Computed values

Within r2SCAN+rVV10, the (0001) surface of hexagonal (P-3m1) La2O3 (with H2O at Δμ = -1.0 eV (relative to the free molecule, 0 K), most stable termination located) (remark: not checked against measurements) is found to have a surface energy γ of 0.97 J m-2 and a H2O surface density of 0 H2O per nm².